First-principles data

Co₂Mn₂Mg₃H₁₂ in Pm
functional: DFT (r2SCAN)
heat of formation: -0.1 eV atom⁻¹